First-principles data

Calculations on C54-type TiSi2(001), clean and reconstructed, after Br adsorption at 3.8 nm⁻² (A = 1.57 nm² per surface cell) with r2SCAN+rVV10 (remark: a rebuilt layer, which a real surface needn't reach) yield a mean Bader charge of added Br bonded to 1 Ti of -0.55 e and a mean Br-Ti bond distance for added Br coordinated to 1 Ti of 2.408 Å.
Calculations on initially bare GaAs(110), after adsorbing 4.4 Br per nm² (1.35 nm² cell) with r2SCAN+rVV10 (remark: a rebuilt layer, which a real surface needn't reach) yield a mean Bader charge of added Br bonded to 1 Ga of -0.53 e and a mean Br-Ga bond distance for added Br coordinated to 1 Ga of 2.343 Å.